Calculated properties

Rh$_{4}$Zn$_{2}$SnGe [P4/mmm, #123] by HSE -> computed energy gap 0.00 eV
CuZnPdF$_{6}$ [C2/c, #15] by r2SCAN+U -> enthalpy of formation -1.94 eV atom⁻¹
CaTiF6 [R-3] by r²SCAN -> r2SCAN-calculated gap in the absence of spin-orbit effects 5.50 eV
NbVO$_{4}$ [P2/c, #13] by HSE -> computed energy gap 2.84 eV
Sr$_{2}$SnSb$_{2}$ [P4/mbm, #127] by r2SCAN+rVV10 -> Drude plasma frequency 3.57 eV, root mean square (RMS) electron velocity on the Fermi surface 5.47 ×10⁵ m/s, figure of merit ρ$_{0λ}$ 23.4 ×10⁻¹⁶ Ω m², minimum plasma energy ħω_p 3.41 eV, maximum plasma frequency 3.65 eV, resistivity–mean free path product along the best axis 22.1 ×10⁻¹⁶ Ω m²
Mg$_{2}$InGa$_{8}$ [P4/mmm, #123] by r²SCAN -> cell volume per atom 19.2 Å³ per atom
CrRh5Pt2 [I4/mmm] by r²SCAN -> optical reflectivity R at 450 nm 73 %, optical reflectivity R at 550 nm 75 %, optical reflectivity R at 633 nm 77 %, optical reflectivity R at 650 nm 77 %
Ra$_{2}$AcBiO$_{6}$ [R-3, #148] by r²SCAN -> first-neighbor distance r(Bi–O) 2.12 Å, first-neighbor distance r(Ac–O) 2.44 Å, first-neighbor distance r(Ra–O) 2.85 Å
CaGaAl [P4/nmm] by r²SCAN -> magnitude of C$_{Q}$(Ga) 0.863 MHz, Ga NQR frequency ν$_{NQR}$ (highest line) 0.431 MHz, EFG V$_{zz}$ (Al) -1.38 ×10²¹ V/m², aluminum electric field gradient (EFG) asymmetry parameter 0.00, magnitude of C$_{Q}$(Al) 4.88 MHz, Al NQR frequency ν$_{NQR}$ (highest line) 1.46 MHz
RbTlO [C2/m] by HSE -> computed energy gap 1.96 eV
Sr$_{3}$VN$_{3}$ [Cmcm, #63] by r²SCAN -> Bader volume averaged over Sr sites 18.7 Å³, Bader volume averaged over V sites 15.8 Å³, Bader volume averaged over N sites 19.6 Å³
CsLiN2H4S2O6 [P-1] by HSE -> computed minimum direct band gap 7.30 eV, computed band gap with SOC 7.27 eV
BaTiF5 [C2/c] by r2SCAN+U -> stiffness matrix element C$_{46}$ -7.5 GPa
BaAu$_{2}$Zn$_{3}$ [C2/m, #12] by r²SCAN -> Drude plasma frequency 4.06 eV, root mean square (RMS) electron velocity on the Fermi surface 6.60 ×10⁵ m/s, figure of merit ρ$_{0λ}$ 21.1 ×10⁻¹⁶ Ω m², minimum plasma energy ħω_p 2.28 eV, maximum plasma frequency 5.00 eV, resistivity–mean free path product along the best axis 14.1 ×10⁻¹⁶ Ω m²
CaCo$_{2}$GeSi [I4mm, #107] by HSE -> computed energy gap 0.00 eV
AcMg$_{6}$In$_{2}$ [P4/mmm, #123] by r²SCAN -> interband ε$_{2}$ at 3 eV 8.4, interband ε$_{2}$ at 5 eV 2.2
PtZnAl$_{2}$ [Cmcm, #63] by r²SCAN -> spectral width of the indefinite-permittivity range 0.00 eV, mean imaginary part of the interband dielectric function from 800 to 2500 nm 27
Zr$_{2}$Ni$_{2}$Sn [P4$_{2}$/mnm, #136] by r²SCAN -> L* value 78, a* 1, CIE 1976 b* coordinate 1, metric chroma C*$_{ab}$ 1
AuBiAs$_{2}$ [C2/m, #12] by r²SCAN -> Au 5d contribution to N(E$_{F}$) in states per eV per Au atom 0.13, Bi 6s contribution to N(E$_{F}$) in states per eV per Bi atom 0.023, Bi 6p contribution to N(E$_{F}$) in states per eV per Bi atom 0.55, As 4s contribution to N(E$_{F}$) in states per eV per As atom 0.038, As 4p contribution to N(E$_{F}$) in states per eV per As atom 0.16
ErCuSb$_{2}$ [P4/nmm, #129] by r²SCAN -> maximum ρλ over the transport axes 52.5 ×10⁻¹⁶ Ω m²
La$_{2}$MnIr$_{2}$ [Immm, #71] by r²SCAN -> Drude plasma frequency 2.84 eV, root mean square (RMS) electron velocity on the Fermi surface 3.15 ×10⁵ m/s, figure of merit ρ$_{0λ}$ 21.3 ×10⁻¹⁶ Ω m², minimum plasma energy ħω_p 2.38 eV, maximum plasma frequency 3.46 eV, resistivity–mean free path product along the best axis 14.8 ×10⁻¹⁶ Ω m²
C17H17FO2 [P-1] by r2SCAN+rVV10 -> carbon 2p occupation number per atom 2.8, centroid of the occupied C 2p PDOS (E$_{VBM}$ = 0) -4.67 eV, hydrogen 1s occupation number per atom 0.7, centroid of the occupied H 1s PDOS (E$_{VBM}$ = 0) -5.02 eV, oxygen 2p occupation number per atom 4.6, centroid of the occupied O 2p PDOS (E$_{VBM}$ = 0) -3.59 eV
KHgRuCl$_{6}$ [P312, #149] by r2SCAN+rVV10 -> enthalpy of formation -1.14 eV atom⁻¹
La2NiIr2 [Immm] by r²SCAN -> magnitude of C$_{Q}$(Ni) 5.82 MHz, Ni NQR frequency ν$_{NQR}$ (highest line) 3.01 MHz